DFT results

Calculations on pure-SiO₂ MFS zeolite at T = 375 K and P = 8 bar with PBE-D3(BJ) yield an excess energy over the quartz structure of 10.4 kJ/mol per T.